First-principles data

r²SCAN run on BaSr₅Zn₆ (Cmmm, #65) finished: average atomic basin volume of barium from Bader analysis = 30.1 Å3, average atomic basin volume of strontium from Bader analysis = 22.3 Å3, average atomic basin volume of zinc from Bader analysis = 36.5 Å3
r2SCAN+U run on KFeMo₂O₈ (C2/c, #15) finished: E above hull = 0.0 meV per atom, mass per unit volume = 3.47 g/cc; vs measured: KFeMo2O8 (P-3c1): density 3.36 g/cm³ (directly measured density)
r2SCAN shifted to the HSE06 gap run on PtSiS (P213) finished: static index of refraction (electronic only) = 3.67, high-frequency relative permittivity = 13.5, optical constant n at 589 nm = 4.44, threshold energy for direct absorption of 1 per micrometer = 2.21 eV, theoretical blueshift of the absorption onset from the bandgap = 0.26 eV, threshold energy for direct absorption of 10 per micrometer = 2.48 eV
r2SCAN+rVV10 run on Ba₃Sr₂CaTe₆ (C2/m, #12) finished: shear modulus = 20.9 GPa, Young's modulus (Y) = 52.3 GPa, Poisson ratio (ν) = 0.25, mass per unit volume = 4.92 g/cc, bulk modulus = 35.1 GPa, universal anisotropy index (5G_V/G_R + K_V/K_R − 6) = 1.2